{"compound": "amorphous RuO2 film on Ru(0001) bearing 3.8 OH/nm² (model of the native oxide on Ru)", "system": "reaction MoF6 → MoF5* + F*, lateral cell area: 1.57 nm²", "method": "rev-vdW-DF2//r2SCAN+rVV10", "remark": "not checked against measurements; a structure isn't fully relaxed; its electronic state is in doubt; one patch of a glass that a learned potential made", "reaction energy (from the separated reactants to the adsorbed products) [eV]": -0.56}
{"compound": "Cu2O(100) with 5.6 bridging OH per 100 Å² (model for the native oxide on copper)", "system": "reaction O-H* + SiMe2(NMe2)2 → O-SiMe2(NMe2)* + HNMe2 (SiMe2(NMe2)2 = bis(dimethylamino)dimethylsilane), lateral cell area: 1.43 nm²", "method": "r2SCAN+rVV10", "remark": "not checked against measurements", "reaction energy (from the separated reactants to the adsorbed products) [eV]": -1.63, "reaction energy (from the separated reactants to the separated products) [eV]": -1.19, "desorption energy of the gaseous product [eV]": 0.44}